Computed values

BaSr3Mg2Si4O14 in Cm by HSE06 -> average bond length from Ba to its 8 closest atoms 2.783 Å, average bond length from Sr to its 8 closest atoms 2.679 Å